{"compound": "zinc-blende ZnSe", "system": "Pb dopant on a Zn site (PbZn), charge 0", "method": "r²SCAN", "Bader charge of Se (mean over 4 atoms 2.9 Å from the defect's centre) [e]": -0.83, "Bader charge of Zn (mean over 11 atoms 4.1 Å from the defect's centre) [e]": 0.80, "Bader charge of Se (mean over 4 atoms 4.7 Å from the defect's centre) [e]": -0.80}